DFT results

r²SCAN + T-matrix and Boltzmann transport predicts that scandium incorporated on the carbon sublattice in beta-silicon carbide (1E20 defects/cm3 of charge +1, Sc shifted off its lattice site (interstitial-like, adjacent vacancy), phonon scattering by carriers not included) (remark: this method missed its lab check on dopants that give free carriers; the defect's scattering is probably a little low; may not be converged in the phonon mesh) has a κ$_{lat}$ at 300 K with boundary scattering (L = 20 nm) of 24.0 W/(m K), a κ$_{lat}$ at 300 K with boundary scattering (L = 100 nm) of 45.4 W/(m K) and a κ$_{lat}$ at 300 K with boundary scattering (L = 1000 nm) of 77.6 W/(m K).